According to r2SCAN meta-GGA, the potassium sodium niobate (001) surface (P4mm, tetragonal) has a surface formation energy of 0.69 J m⁻².